N-decorated O vacancy near the interface of amorphous HfO2 on amorphous In2O3, a-HfO2 side of interface 1, d = 5.4 Å by HISS (remark: one site in one model; shallow levels aren't counted; the passivant doesn't stay bonded at the defect; the defect moves or rebonds away from this site; a nearby site is lower; a lower state of another sort isn't counted; includes a wider rearrangement of the stack; a more oxidized form may be more stable) → thermodynamically stable charge state with EF at the valence band maximum of amorphous In2O3 5 e